Formula  Symmetry  System  Functional  Remark  Result
monoclinic HfO2  P21/c  Ni on Hf's site, charge -1, spin 1/2, about C1 symmetry, nucleus: O with 3 Hf at 2.09 to 2.20 Å and 1 Ni at 2.16 Å, 2.16 Å from the atom with the most spin  DD-PBE0 on HSE06 geometries  the ground state is unsure  isotropic ¹⁷O hyperfine coupling a -45.2 MHz; axial ¹⁷O hyperfine coupling b (A∥ = a + 2b) -10.3 MHz; quadrupole coupling eQVzz/h of ¹⁷O -1.60 MHz; net spin on the atom (in its Voronoi cell) 0.059 electrons
α-quartz silica  P3_221  Ge(Si) center, charge -1, spin 1/2, about C1 symmetry, nucleus: O with 1 Si at 1.59 Å and 1 Ge at 1.80 Å, 1.8 Å from the atom with the most spin  DD-PBE0 on HSE06 geometries  a lower, rearranged state exists  isotropic ¹⁷O hyperfine coupling a -39.4 MHz; axial ¹⁷O hyperfine coupling b (A∥ = a + 2b) -4.51 MHz; quadrupole coupling eQVzz/h of ¹⁷O -5.86 MHz; net spin on the atom (in its Voronoi cell) 0.027 electrons
sapphire (alumina)  -  C(O) center, charge 0, spin 1, about C2 symmetry, nucleus: O with 4 Al at 1.86 to 1.95 Å, 2.91 Å from the atom with the most spin, mean of 2 alike  PBEsol on HSE06 geometries  -  isotropic ¹⁷O hyperfine coupling a -2.58 MHz; axial ¹⁷O hyperfine coupling b (A∥ = a + 2b) -1.44 MHz; quadrupole coupling eQVzz/h of ¹⁷O 2.21 MHz; net spin on the atom (in its Voronoi cell) 0.015 electrons
IGZO (InGaZnO4)  P2/m  N(O) center, Ga and Zn ordered in rows, charge 0, spin 1/2, on the O site with 2 Ga and 2 Zn at a mean 2.03 Å, about Cs symmetry, nucleus: O with 1 Ga at 1.95 Å and 3 In at 2.20 to 2.22 Å, 2.83 Å from the atom with the most spin, mean of 2 alike  PBEsol on HSE06 geometries  -  isotropic ¹⁷O hyperfine coupling a -4.14 MHz; axial ¹⁷O hyperfine coupling b (A∥ = a + 2b) -4.87 MHz; quadrupole coupling eQVzz/h of ¹⁷O -1.36 MHz; net spin on the atom (in its Voronoi cell) 0.028 electrons
sinoite (disilicon dinitride oxide)  -  O(N) center, charge -2, spin 1/2, about C1 symmetry, nucleus: O with 3 Si at 1.75 to 1.88 Å, part of the defect, 1.78 Å from the atom with the most spin  DD-PBE0 on HSE06 geometries  this charge is never the stable one  isotropic ¹⁷O hyperfine coupling a -5.44 MHz; axial ¹⁷O hyperfine coupling b (A∥ = a + 2b) -9.74 MHz; quadrupole coupling eQVzz/h of ¹⁷O -2.17 MHz; net spin on the atom (in its Voronoi cell) 0.059 electrons
bixbyite In2O3  Ia-3  Ni on In's site, charge 0, spin 1/2, on the In site with 6 O at a mean 2.18 Å, about Ci symmetry, nucleus: O with 3 In at 2.11 to 2.17 Å and 1 Ni at 2.18 Å, 2.18 Å from the atom with the most spin, mean of 2 alike  DD-PBE0 on HSE06 geometries  -  isotropic ¹⁷O hyperfine coupling a -48.4 MHz; axial ¹⁷O hyperfine coupling b (A∥ = a + 2b) -12.8 MHz; quadrupole coupling eQVzz/h of ¹⁷O 1.28 MHz; net spin on the atom (in its Voronoi cell) 0.075 electrons
HZO (HfZrO4)  Pc  Fe(Hf) center, polar orthorhombic phase, Hf and Zr in alternate (001) planes, charge +2, spin 2, about C1 symmetry, nucleus: O with 1 Fe at 1.88 Å, 1 Hf at 2.16 Å and 1 Zr at 2.33 Å, 1.88 Å from the atom with the most spin  HSE06 hybrid DFT  a lower, rearranged state exists; the ground state is unsure  isotropic ¹⁷O hyperfine coupling a -16.4 MHz; axial ¹⁷O hyperfine coupling b (A∥ = a + 2b) -19.0 MHz; net spin on the atom (in its Voronoi cell) 0.433 electrons; net s spin on the atom (in its PAW sphere) 0.011 electrons; net p spin on the atom (in its PAW sphere) 0.365 electrons
beta-gallium oxide  -  Cu(Ga) center, charge -1, spin 1/2, on the Ga site with 6 O at a mean 2.00 Å, about C1 symmetry, nucleus: O with 2 Ga at 1.82 Å and 1 Cu at 1.95 Å, 1.95 Å from the atom with the most spin  r2SCAN on HSE06 geometries  in a test radical the isotropic part was over 25% off the all-electron value  isotropic ¹⁷O hyperfine coupling a -66.2 MHz; axial ¹⁷O hyperfine coupling b (A∥ = a + 2b) -10.3 MHz